| compound | space group | case | method | remark | result |
|---|---|---|---|---|---|
| moissanite-6H (carborundum) | - | mobile electrons | r2SCAN+SOC | - | peak thermoelectric power factor per relaxation time at 300 K 16 ×10¹⁰ W/(m K² s); peak thermoelectric power factor per relaxation time at 600 K 40 ×10¹⁰ W/(m K² s); peak thermoelectric power factor per relaxation time at 900 K 66 ×10¹⁰ W/(m K² s) |
| ZnGa2Se2S2 | C2 | mobile electrons | HSE06+SOC | - | largest ratio of power factor to scattering time at 300 K with a thermopower of at least 100 μV/K in magnitude 1.8 ×10¹⁰ W/(m K² s); largest ratio of power factor to scattering time at 600 K with a thermopower of at least 100 μV/K in magnitude 5.0 ×10¹⁰ W/(m K² s); largest ratio of power factor to scattering time at 900 K with a thermopower of at least 100 μV/K in magnitude 13 ×10¹⁰ W/(m K² s) |
| Cd4Al6O12S | I-43m | mobile electrons | r2SCAN+SOC | - | peak thermoelectric power factor per relaxation time at 300 K 2.6 ×10¹⁰ W/(m K² s); peak thermoelectric power factor per relaxation time at 600 K 7.1 ×10¹⁰ W/(m K² s); peak thermoelectric power factor per relaxation time at 900 K 13 ×10¹⁰ W/(m K² s) |
| CaMg2SbAs | P3m1 | mobile electrons | r2SCAN+SOC | - | peak thermoelectric power factor per relaxation time at 300 K 20 ×10¹⁰ W/(m K² s); peak thermoelectric power factor per relaxation time at 600 K 51 ×10¹⁰ W/(m K² s); peak thermoelectric power factor per relaxation time at 900 K 82 ×10¹⁰ W/(m K² s) |
| BeSiSb2 | I-42d | holes | r2SCAN+SOC | The undoped crystal's own electrons and holes change the coefficient by 10 μV/K or more up to 10¹⁸ per cm³ at 600 K and up to 10¹⁹ at 900 K, and the second set's often at heavier doping and lower temperature too. Those values hang on the gap, and on giving electrons and holes the same relaxation time. r2SCAN usually makes a gap too narrow. HSE06 gives these bands a gap of 0.73 eV | largest ratio of power factor to scattering time at 300 K with a thermopower of at least 100 μV/K in magnitude 4.8 ×10¹⁰ W/(m K² s); largest ratio of power factor to scattering time at 600 K with a thermopower of at least 100 μV/K in magnitude 17 ×10¹⁰ W/(m K² s); largest ratio of power factor to scattering time at 900 K with a thermopower of at least 100 μV/K in magnitude 38 ×10¹⁰ W/(m K² s) |
| caesium hexachlorogermanate | Fm-3m | holes | r2SCAN+SOC | - | peak thermoelectric power factor per relaxation time at 300 K 24 ×10¹⁰ W/(m K² s); peak thermoelectric power factor per relaxation time at 600 K 32 ×10¹⁰ W/(m K² s); peak thermoelectric power factor per relaxation time at 900 K 33 ×10¹⁰ W/(m K² s) |
| CoAsO4 | I41md | electrons | r2SCAN+U+SOC | - | largest ratio of power factor to scattering time at 300 K with a thermopower of at least 100 μV/K in magnitude 19 ×10¹⁰ W/(m K² s) |
| elemental sulfur | P3221 | mobile electrons | HSE06+SOC | - | peak thermoelectric power factor per relaxation time at 300 K 14 ×10¹⁰ W/(m K² s); peak thermoelectric power factor per relaxation time at 600 K 26 ×10¹⁰ W/(m K² s); peak thermoelectric power factor per relaxation time at 900 K 36 ×10¹⁰ W/(m K² s) |